Calculated properties

## gas-phase reaction SiH3(NSi2H6) + H2O → SiH3(OH) + disilazane, NSi2H6: disilylamido
transition-state theory on PBE0-D3(BJ) results
remark: not checked against measurements; the barrier from the reactants' complex may be much higher
log10 k_eff (s⁻¹) per molecule at 100 Pa co-reactant pressure and 200 °C: -8.5
log10 k_eff (s⁻¹) per molecule at 100 Pa co-reactant pressure and 300 °C: -6.6
log10 k_eff (s⁻¹) per molecule at 100 Pa co-reactant pressure and 400 °C: -5.2

## the gas-phase reaction Ir(iPr-amd)(C2H4)2 + NH3 → Ir(NH2)(C2H4)2 + HiPr-amd, iPr-amd: N,N'-diisopropylacetamidinato
transition-state theory on CCSD(T)//PBE0-D3(BJ) results
remark: not checked against measurements; the saddle lies below the separated products; the barrier from the reactants' complex may be much higher
log10 k_eff (s⁻¹) per molecule at 100 Pa co-reactant pressure and 200 °C: -6.4
log10 k_eff (s⁻¹) per molecule at 100 Pa co-reactant pressure and 300 °C: -3.6
log10 k_eff (s⁻¹) per molecule at 100 Pa co-reactant pressure and 400 °C: -1.6

## gas-phase reaction GeH4 + NH3 → GeH3(NH2) + H2
transition-state theory on r²SCAN-D4//PBE0-D3(BJ) results
remark: not checked against measurements; the barrier from the reactants' complex may be much higher
log10 k_eff (s⁻¹) per molecule at 100 Pa co-reactant pressure and 200 °C: -18.4
log10 k_eff (s⁻¹) per molecule at 100 Pa co-reactant pressure and 300 °C: -14.5
log10 k_eff (s⁻¹) per molecule at 100 Pa co-reactant pressure and 400 °C: -11.7

## the gas-phase reaction Ir(MeCp)(CO)2 + NH3 → Ir(NH2)(CO)2 + MeCpH
transition-state theory on ωB97M(2)//PBE0-D3(BJ) results
remark: not checked against measurements; the saddle lies below the separated products; the barrier from the reactants' complex may be much higher
log10 k_eff (s⁻¹) per molecule at 100 Pa co-reactant pressure and 200 °C: -12.3
log10 k_eff (s⁻¹) per molecule at 100 Pa co-reactant pressure and 300 °C: -9.9
log10 k_eff (s⁻¹) per molecule at 100 Pa co-reactant pressure and 400 °C: -8.1

## the gas-phase reaction Hf(OtBu)4 + HF → HfF(OtBu)3 + tBuOH
transition-state theory on r²SCAN-D4//PBE0-D3(BJ) results
remark: not checked against measurements; the saddle lies below the separated products; the reactants first form a complex; the barrier from the reactants' complex may be much higher
log10 k_eff (s⁻¹) per molecule at 100 Pa co-reactant pressure and 200 °C: 6.8
log10 k_eff (s⁻¹) per molecule at 100 Pa co-reactant pressure and 300 °C: 5.7
log10 k_eff (s⁻¹) per molecule at 100 Pa co-reactant pressure and 400 °C: 5.0

## gas-phase reaction VOCl3 + NH3 → VOCl2(NH2) + HCl
transition-state theory on r²SCAN-D4//PBE0-D3(BJ) results
remark: not checked against measurements; the barrier from the reactants' complex may be much higher
log10 k_eff (s⁻¹) per molecule at 100 Pa co-reactant pressure and 200 °C: -4.2
log10 k_eff (s⁻¹) per molecule at 100 Pa co-reactant pressure and 300 °C: -2.9
log10 k_eff (s⁻¹) per molecule at 100 Pa co-reactant pressure and 400 °C: -2.0

## gas-phase reaction InMe2(OiPr) + NH3 → InMe2(NH2) + iPrOH
transition-state theory on ωB97M-V//PBE0-D3(BJ) results
remark: not checked against measurements; the saddle lies below the separated products; the reactants first form a complex; the barrier from the reactants' complex may be much higher
log10 k_eff (s⁻¹) per molecule at 100 Pa co-reactant pressure and 200 °C: 5.0
log10 k_eff (s⁻¹) per molecule at 100 Pa co-reactant pressure and 300 °C: 4.4
log10 k_eff (s⁻¹) per molecule at 100 Pa co-reactant pressure and 400 °C: 4.1

## the gas-phase reaction MoOCl4 + H2O → MoOCl3(OH) + HCl
transition-state theory on PBE0-D3(BJ) results
remark: not checked against measurements; the barrier from the reactants' complex may be much higher
log10 k_eff (s⁻¹) per molecule at 100 Pa co-reactant pressure and 200 °C: -0.2
log10 k_eff (s⁻¹) per molecule at 100 Pa co-reactant pressure and 300 °C: 0.3
log10 k_eff (s⁻¹) per molecule at 100 Pa co-reactant pressure and 400 °C: 0.7

## the gas-phase reaction Ge(hfac)2 + H2O → Ge(OH)(hfac) + Hhfac, hfac: hexafluoroacetylacetonato
transition-state theory on PBE0-D3(BJ) results
remark: not checked against measurements; the saddle lies below the separated products; the reactants first form a complex; the barrier from the reactants' complex may be much higher
log10 k_eff (s⁻¹) per molecule at 100 Pa co-reactant pressure and 200 °C: 3.1
log10 k_eff (s⁻¹) per molecule at 100 Pa co-reactant pressure and 300 °C: 2.9
log10 k_eff (s⁻¹) per molecule at 100 Pa co-reactant pressure and 400 °C: 2.8

## gas-phase reaction GaBr3 + H2S → GaBr2(SH) + HBr
transition-state theory on CCSD(T)//PBE0-D3(BJ) results
remark: not checked against measurements; the saddle lies below the separated products; the barrier from the reactants' complex may be much higher
log10 k_eff (s⁻¹) per molecule at 100 Pa co-reactant pressure and 200 °C: -0.5
log10 k_eff (s⁻¹) per molecule at 100 Pa co-reactant pressure and 300 °C: 0.0
log10 k_eff (s⁻¹) per molecule at 100 Pa co-reactant pressure and 400 °C: 0.4

## gas-phase reaction Ir(iPr-amd)(cod) + NH3 → Ir(NH2)(cod) + HiPr-amd, cod: 1,5-cyclooctadiene, iPr-amd: N,N'-diisopropylacetamidinato
transition-state theory on ωB97M-V//PBE0-D3(BJ) results
remark: not checked against measurements; the saddle lies below the separated products; a species has a lower, rearranged form; the barrier from the reactants' complex may be much higher
log10 k_eff (s⁻¹) per molecule at 100 Pa co-reactant pressure and 200 °C: -7.2
log10 k_eff (s⁻¹) per molecule at 100 Pa co-reactant pressure and 300 °C: -4.1
log10 k_eff (s⁻¹) per molecule at 100 Pa co-reactant pressure and 400 °C: -2.0

## gas-phase reaction Ti(NEt2)4 + H2 → TiH(NEt2)3 + HNEt2
transition-state theory on PBE0-D3(BJ) results
remark: not checked against measurements
log10 k_eff (s⁻¹) per molecule at 100 Pa co-reactant pressure and 200 °C: -8.6
log10 k_eff (s⁻¹) per molecule at 100 Pa co-reactant pressure and 300 °C: -6.6
log10 k_eff (s⁻¹) per molecule at 100 Pa co-reactant pressure and 400 °C: -5.2